Calculated properties

[PET-MAD-S 1.6 (machine-learned potential)] BaSrAuSb (space group F-43m): volume = 33 Å³ per atom
[PBEsol] AlCd3O6Sc (space group R3m), using the ScZn3AlO6 cell parameters (remark: doubtful): orientationally averaged electronic relative permittivity ε_r,∞ = 4.821, directionally averaged long-wavelength refractive index = 2.196